First-principles data

PBEsol on r²SCAN geometries gives diffusion of interstitial Au in cubic WN (space group #221) (remark: not checked against measurements) a migration barrier in all three dimensions of 3.53 eV and an E_sol of Au at the highest saddle point (μ_Au = E_bulk) of 8.72 eV. PBEsol gives diffusion of Al-site Ru via Al vacancies in fcc Al (path: the lowest for long-range travel) a migration energy ΔEm of 1.86 eV. r2SCAN predicts that the Si vacancy on the Ru/Si-terminated (110) surface of CsCl-type RuSi (unreconstructed surface) (remark: this method missed its lab check on pure metals' adatoms) has a migration energy barrier in the [001] direction of 0.66 eV, an effective diffusion barrier along [001], formation energy plus migration barrier, stoichiometric crystal at 300 °C of 3.12 eV, a migration barrier perpendicular to [001] of 1.75 eV and a diffusion activation energy Q = E_f + Em across [001], stoichiometric crystal at 300 °C of 4.22 eV. PBEsol gives diffusion of O-site Cl via O vacancies in c-In2O3 (path: the lowest for long-range travel, charge +3) (remark: not checked against measurements) a migration energy ΔEm of 1.92 eV. RPBE gives diffusion of the Co self-interstitial along the coincidence interface of Si-terminated CoSi2(111) with Ti(0001) (7:12 coincidence cell, rotation angle 10.9°, Ti strained by -2.2% and -2.2%) (remark: the same calculation in r2SCAN missed its lab check; an idealized interface; the defect probably lies lower away from the interface; not relaxed in its magnetic state; the interface was relaxed in a higher electronic state) an energy barrier to migration along [-101] of 2.47 eV, an energy barrier to migration along [1-21] of 2.47 eV, an excess migration barrier over bulk for the easiest direction of 0.13 eV and a migration barrier in the easiest direction minus the bulk's, plus the segregation energy of 0.14 eV. RPBE predicts that diffusion of the Co vacancy in bulk fluorite CoSi2 (remark: not checked against measurements) has an activation barrier for migration of 2.32 eV. RPBE predicts that diffusion of Ru-site Nb via Ru vacancies in hexagonal close-packed Ru (path: the lowest for long-range travel) has a migration energy ΔEm of 2.24 eV. RPBE predicts that diffusion of the pair of substitutional Si and a vacancy on Ti sites along the Σ5 (210)[001] symmetric tilt grain boundary in rock-salt TiN (remark: not checked against measurements) has an energy barrier to migration along [1-20] of 3.03 eV. r2SCAN predicts that diffusion of interstitial Cu in cubic HfC (space group #225) (remark: not checked against measurements) has a migration barrier in all three dimensions of 1.49 eV and an E_sol of Cu at the highest saddle point (μ_Cu = E_bulk) of 6.94 eV. r2SCAN predicts that diffusion of Ta-site Mg via Ta vacancies in body-centered cubic Ta (path: the lowest for long-range travel) has a migration energy ΔEm of 0.83 eV. RPBE on r²SCAN geometries gives vacancy-assisted Cu migration in hexagonal Os (space group #194) (replacing osmium, with an osmium-site vacancy as its partner) (remark: not checked against measurements) a migration barrier within the (001) plane of 2.71 eV, an Em (3D), upper bound of 2.83 eV, an E_saddle,max (solute hops) − E_min (solute–vacancy pair) of 1.18 eV and an impurity–vacancy binding energy (positive if attractive) of 0.32 eV. r2SCAN gives vacancy-assisted Mo migration in cubic ZrN (space group #225) (replacing zirconium, with a zirconium-site vacancy as its partner) (remark: not checked against measurements; activation energies built on it missed their lab check) a migration barrier in all three dimensions of 3.93 eV and an E_saddle,max (solute hops) − E_min (solute–vacancy pair) of 3.93 eV.